First-principles data

formula	case	theory	remark	result
O vacancy in the vicinity of the a-InGaZnO4/a-SiO2 interface (model no. 2)	2.3 Å deep in the a-InGaZnO4 layer measured from interface 1, bonded to 1 Ga, 1 In and 1 Zn	DFT-HSE06	one site in one model; one charge is only metastable; the defect moves or rebonds away from this site; not converged with the cell's size; an unsure charge correction; a lower structure may be missing; this method missed its lab check	(+2/+1) charge transition level above the a-InGaZnO4 VBM 4.73 eV; (+2/+1) charge transition level below the CBM of amorphous InGaZnO4 -2.10 eV; (+2/+1) charge transition level above the a-SiO2 VBM 6.19 eV; (+2/+1) charge transition level below the CBM of amorphous SiO2 1.29 eV
O vacancy decorated with NH near the interface of amorphous Al2O3 on amorphous InGaZnO4	1.5 Å into the a-InGaZnO4 from interface 1	DFT-HSE06	one site in one model; a metastable level; the passivant doesn't stay bonded at the defect; includes a wider rearrangement of the stack; this method missed its lab check	(+4/+3) charge transition level above the a-InGaZnO4 VBM 1.40 eV